Simulation summary

| Formula | Space group | Functional | Result |
|---|---|---|---|
| zinc orthosilicate phase IV | - | r2SCAN meta-GGA | high-frequency dielectric constant 3.19; minimum optical vibrational frequency 58 cm-1; top of the phonon spectrum at Γ with the LO–TO correction applied 1005 cm-1; inverse effective dielectric constant (1/ε∞ − 1/ε_0) 0.1893 |
| Mg2HgF6 | P4_2/mnm, tetragonal | r2SCAN meta-GGA | high-frequency dielectric constant 2.33; frequency of the lowest Γ-point optical mode 38 cm-1; top of the phonon spectrum at Γ with the LO–TO correction applied 551 cm-1 |